Computed values

Within LDA, monoclinic Cd2SnO4 [C2/m, monoclinic] is found to have a formation energy of -1.41 eV per atom.
Within HSE06, ScIn2Ga2N5 [R3m] is found to have a formation energy of -0.46 eV per atom.
monoclinic Y6Zn4GaSn [C2/m, monoclinic] was studied in PBEsol, where its formation energy equals -0.49 eV per atom.
Within PBEsol, HgMg4S2Te3 [R3m] is found to have a formation energy of -0.86 eV per atom.